First-principles data

Zn4S3Se [P3m1], (11-20) surface, 7.6 Å film by PET-OMAD-S (machine-learned potential) => surface energy γ 0.41 J/m^2
NaBiZr2O6 [#12] by MACE-MPA-0 (machine-learned potential) => Debye temperature from elastic constants 321.3 K
ordered Ga0.5Al0.5N [#8], (0 1 0) face, 7.9 Å film by PBE => surface energy γ 1.94 J/m^2
MgMnRh4O8 [#216] by PBE => total magnetic moment per atom 0.36 μ_B/atom
AuCu4 [#166] by LDA => a 2.644 Å, lattice constant c 30.58 Å, D_calc 12.14 g/cc, mean NN distance 2.489 Å, smallest interatomic separation 2.451 Å
ordered Cs0.75Rb0.25Cl [#65], neutral antisite rubidium on the cesium sublattice (Rb_Cs) (site 2 of 2), 32-atom cell, from the pure elements by PBE+rVV10L (remark: doubtful: it includes the strain energy of another functional's geometry) => E_form 0.17 eV
Hf4CN3 [#166], neutral vacancy on the hafnium sublattice (V_Hf) (next to 6 N), 32-atom cell by PBEsol => density of states within about 0.4 eV of the Fermi energy 0.229 states/eV per atom
ordered Cs0.5Na0.5F [#166], (11-20) face, 9.5 Å film by HSEsol => electron affinity (EA) 0.91 eV